Formula & Space group & Functional & Second-order elastic constant C44 [GPa] & Poisson's ratio (Hill) & Longitudinal acoustic velocity (polycrystalline average) [km/s] & Transverse wave speed cT in a polycrystalline solid [km/s] & Debye temperature from elastic wave velocities [K] \\
\hline
ZrGeTe & P4/nmm, tetragonal & r2SCAN & 25.61 & 0.164 & 3.620 & 2.294 & 261.3 \\
Hg6SSe5 & R3, rhombohedral & r2SCAN & 11.23 & 0.378 & 2.950 & 1.306 & 142.9 \\